Calculated properties

amorphous Si$_3$N$_4$, surface groups: 4.3 NH$_2$/nm² + 4.3 NH/nm², reaction N-H* + Ru(EtCp)2 → N-Ru(EtCp)* + EtCpH (Ru(EtCp)2 = bis(ethylcyclopentadienyl)ruthenium) at a full inhibitor layer of pivalic acid (bound by tBuCOOH + NH2* → C5H9O2* + NH3; 3.4 per nm²), less one molecule per cell,, cell footprint 1.16 nm² by ωB97M-V//r²SCAN+rVV10 (remark: not checked against measurements; a higher saddle may lie on the way; its edge-sharing tetrahedra may be unusually reactive; one patch of a glass that a learned potential made; the slab has a lower form) -> transition-state energy referenced to the reactants at infinite separation 3.41 eV, activation barrier from the adsorbed state 4.43 eV, shift of the transition-state energy by the inhibitor, inhibited less uninhibited surface, each at its best site 1.42 eV
bare TiN(100) slab, reaction [C5H4N]* + Hf(NMe2)4 → NMe2* + [C5H4N]Hf(NMe2)3* (Hf(NMe2)4 = tetrakis(dimethylamido)hafnium) at a full inhibitor layer of pyridine (bound by pyridine → C5H4N* + ½ H2; 4.5 per nm²), cell footprint 1.78 nm² by optB88-vdW//r²SCAN+rVV10 (remark: not checked against measurements; from a constrained structure, not a true saddle) -> transition-state energy referenced to the reactants at infinite separation 5.09 eV, activation barrier from the adsorbed state 5.95 eV
a-SiO$_2$ (4.1 OH/nm²), reaction O-H* + HfCp2Me2 → O-Hf(C5H5)2Me* + CH4 (HfCp2Me2 = bis(cyclopentadienyl)dimethylhafnium) at a full inhibitor layer of acetic acid (bound by AcOH + OH* → C2H3O2* + H2O; 3.4 per nm²), cell footprint 1.45 nm² by r²SCAN+rVV10 (remark: not checked against measurements; one patch of a glass that a learned potential made; the slab has a lower form) -> transition-state energy referenced to the reactants at infinite separation 0.84 eV, activation barrier from the adsorbed state 1.64 eV, shift of the transition-state energy by the inhibitor, inhibited less uninhibited surface, each at its best site 1.57 eV
amorphous HfO2 with 6.7 OH per nm², reaction O-H* + HfCp(NMe2)3 → O-Hf(C5H5)(NMe2)2* + HNMe2 (HfCp(NMe2)3 = (cyclopentadienyl)tris(dimethylamido)hafnium) at a full inhibitor layer of 2,2,6,6-tetramethyl-3,5-heptanedione (enol) (bound by Hthd + OH* → C11H19O2* + H2O; 1.7 per nm²), 1.19 nm² cell by HSE06-D3(BJ)//r²SCAN+rVV10 (remark: not checked against measurements; from a constrained structure, not a true saddle; one patch of a glass that a learned potential made) -> transition-state energy referenced to the reactants at infinite separation 3.65 eV, activation barrier from the adsorbed state 4.44 eV, shift of the transition-state energy by the inhibitor, inhibited less uninhibited surface, each at its best site 5.40 eV